We ran hybrid DFT (HSE06) on orthorhombic CdSnSrSb<sub>2</sub> (Cmc2<sub>1</sub>) and found that its calculated bandgap is 0.00 eV.

We ran DFT-PBEsol on monoclinic In<sub>2</sub>Ca<sub>3</sub>As<sub>4</sub> (C2/m) and found that its enthalpy of formation is -0.78 eV atom⁻¹.